Computed values

At the B2GP-PLYP-D3(BJ)//ωB97X-D3(BJ) level, gaseous [InH3]2 (name: indium trihydride dimer) (remark: not checked against measurements) shows a VIE of 10.49 eV, an adiabatic IP (cation fragments into a weakly bound complex) of 7.75 eV, an adiabatic electron affinity including structural rearrangement of the anion of 0.88 eV and a vertical detachment energy of the rearranged anion of 3.02 eV.
According to ωB97M-V//ωB97X-D3(BJ), gaseous GaMe2(NEt2) (name: (diethylamido)dimethylgallium) has a VIE of 7.72 eV.